First-principles data

At the r2SCAN on HSE06 geometries level, a Co interstitial in diamond cubic Si (charge 0, spin 1/2, about D3d symmetry, nucleus: Si with 4 Si at 2.35 to 2.36 Å, 7.05 Å from the atom with the most spin, mean of 12 alike) (remark: not HSE06's ground state; the isotropic part lacks core polarization) shows an isotropic ²⁹Si hyperfine coupling a of 1.19 MHz and an axial ²⁹Si hyperfine coupling b (A∥ = a + 2b) of -0.15 MHz. According to PBEsol on HSE06 geometries, Ni on the Si site in 3C-CSi (3C polytype, charge +1, spin 1/2, about C3v symmetry, nucleus: Si with 4 C at 1.87 to 1.91 Å, 3.08 Å from the atom with the most spin, mean of 6 alike) (remark: the isotropic part lacks core polarization) has an isotropic ²⁹Si hyperfine coupling a of -1.00 MHz and an axial ²⁹Si hyperfine coupling b (A∥ = a + 2b) of 0.07 MHz. According to HSE06, interstitial Mn in zinc-blende SiGe [F-43m] (an ordered alloy, charge 0, spin 3/2, about C3v symmetry, nucleus: Si with 4 Ge at 2.39 to 2.48 Å and 1 Mn at 2.45 Å, 2.45 Å from the atom with the most spin, mean of 3 alike) (remark: the ground state is unsure; the isotropic part lacks core polarization) has an isotropic ²⁹Si hyperfine coupling a of 29.5 MHz and an axial ²⁹Si hyperfine coupling b (A∥ = a + 2b) of 2.00 MHz. At the r2SCAN on HSE06 geometries level, the Zr-Hf pair (Zr_Si–Hf_Si) in alpha-quartz O2Si [P3221] (charge +1, spin 1/2, about C1 symmetry, nucleus: Si with 4 O at 1.61 Å, 4.21 Å from the atom with the most spin) (remark: the isotropic part lacks core polarization) shows an isotropic ²⁹Si hyperfine coupling a of -0.62 MHz and an axial ²⁹Si hyperfine coupling b (A∥ = a + 2b) of -0.27 MHz. According to r2SCAN on HSE06 geometries, the Si-B pair (Si_N–B_Si) in β-N4Si3 (charge +1, spin 1/2, on the N site with 3 Si at a mean 1.73 Å, about C1 symmetry, nucleus: Si with 1 N at 1.94 Å, 1 B at 2.17 Å and 2 Si at 2.21 Å, part of the defect and with the most spin) (remark: the isotropic part lacks core polarization) has an isotropic ²⁹Si hyperfine coupling a of -290 MHz and an axial ²⁹Si hyperfine coupling b (A∥ = a + 2b) of -59.8 MHz.